TASK gives V_O defect in the interface region of HfSiO₄ on Si(001) (HfSiO₄/Si(001) interface 1 (upper Si face), 5.6 Å into the a-HfSiO₄, site coordinated by 1 Hf and 1 Si) (remark: one site in one model; not converged with the cell's size; a lower structure may be missing; the same calculation in HSE06 missed its lab check) a disproportionation energy U_eff for 2 D^q → D^(q+1) + D^(q−1), q = +1 of -0.40 eV.
DFT (r2SCAN) gives self-trapped holes (a peroxide at charge +2) in amorphous In-Ga-Zn oxide (In:Ga:Zn = 2:3:1) (on atoms within a few Å of an O site at the top of the valence band, originally bonded to Ga at 1.90 Å, Zn at 1.96 Å, In at 2.09 Å) (remark: a learned potential made the glass; not checked against measurements, and a related check on crystals missed; a single hole may be bound too weakly; one site in one model; the holes would rather be in the valence band) an effective two-electron correlation energy (U_eff) of -0.71 eV.
DFT (r2SCAN) gives an interstitial H atom near the interface of Al₂O₃ with In₀.₅Ga₀.₅As(110) (8.0 Å into the In0.5Ga0.5As from interface 2, the lower (110) face of In0.5Ga0.5As against Al2O3, bonded to 1 As at charge +1, bonded to 1 Ga at charge -1) (remark: one site in one model; the same calculation in HSE06 missed its lab check) a disproportionation energy U_eff for 2 D^q → D^(q+1) + D^(q−1), q = 0 of -0.59 eV.
DFT (r2SCAN) predicts that C_Si near the SiO₂/4H-SiC polar-face interfaces (model 3) (1.6 Å from the SiO₂/4H-SiC(000-1) interface (C face, interface 2), on the SiC side, site bonded to 4 C) (remark: one site in one model; the same calculation in HSE06 missed its lab check) has a disproportionation energy U_eff for 2 D^q → D^(q+1) + D^(q−1), q = +1 of 0.25 eV and a disproportionation energy U_eff for 2 D^q → D^(q+1) + D^(q−1), q = 0 of 3.10 eV.
hybrid DFT (HSE06) gives interstitial O near the interface of SiO2 on Si3N4 (1.5 Å into the amorphous Si3N4 from interface 2, bonded to 3 Si at charge +2, bonded to 2 Si at charge -2) (remark: one site in one model; includes a wider rearrangement of the stack; the defect moves or rebonds away from this site; this method missed its lab check) a disproportionation energy U_eff for 2 D^q → D^(q+1) + D^(q−1), q = +1 of 0.39 eV.
DFT (r2SCAN) gives fluorine interstitial near the heterointerface of an amorphous HfO₂ film on amorphous InGaZn₄O₇ (z = 4.6 Å into a-HfO₂ (z = 0 at interface 1), nearest bonded atoms 2 Hf at q = +1 and 3 Hf at q = -1) (remark: one site in one model; includes a wider rearrangement of the stack; involves a charge at which the stack's own anions bond to each other; its depth differs with its charge; the same calculation in HSE06 missed its lab check) a disproportionation energy U_eff for 2 D^q → D^(q+1) + D^(q−1), q = 0 of -0.17 eV.
DFT (r2SCAN) gives V_O defect in the interface region of GeO₂ on Ge(001) (0.4 Å deep in the a-GeO₂ layer measured from interface 1, bonded to 2 Ge) (remark: one site in one model; not converged with the cell's size; the same calculation in HSE06 missed its lab check) a disproportionation energy U_eff for 2 D^q → D^(q+1) + D^(q−1), q = +1 of -0.25 eV.
hybrid DFT (HSE06) gives an O vacancy near the interface of amorphous Y2O3 on amorphous SiO2 (5.6 Å into the amorphous SiO2 from interface 1, at a site bonded to 2 Si) (remark: one site in one model; includes a wider rearrangement of the stack; an unsure charge correction; this method missed its lab check) a disproportionation energy U_eff for 2 D^q → D^(q+1) + D^(q−1), q = +1 of -2.04 eV.